First-principles data

hexagonal Ru9Ni (P-6m2), -3.6% biaxial strain parallel to (0001) by PET-OMat-S (machine-learned potential) → E_strained − E_unstrained 74.87 meV atom⁻¹, mean biaxial stress (tension positive) -26.93 GPa
tetragonal AgCuInGaSe4 (I-4), +1% biaxial strain parallel to (100) by r²SCAN → E_strained − E_unstrained 0.875 meV atom⁻¹, mean biaxial stress (tension positive) 0.594 GPa
orthorhombic MgCu2SiS4 (Pmn21), -0.5% biaxial strain parallel to (001) by SevenNet-l3i5 (machine-learned potential) → E_strained − E_unstrained 0.368 meV atom⁻¹, mean biaxial stress (tension positive) -0.622 GPa
orthorhombic MnFeGe (Pmmn), +2.4% biaxial strain parallel to (001) by DFT-LDA → E_strained − E_unstrained 12.92 meV atom⁻¹, mean biaxial stress (tension positive) 6.822 GPa